Crystal  Case  Theory  Remark  Solution energy (taking up bixbyite Sc2O3 and giving off monoclinic ZrO2) [eV per Sc]  Change on doping in the vacuum-level step (face near the dopants minus far face) [eV]
M-phase (P21/c) ZrO₂ (001) film with 6 layers of metal ions and vacuum on both sides  2×1 lateral cell (54 Å²), no adsorbates, 2 substitutional Sc at Zr sites and 1 V_O, dopants in the subsurface cation layer  LDA on r2SCAN+rVV10 geometries  not checked against measurements; includes a move of the O vacancy to the surface  0.342  -1.25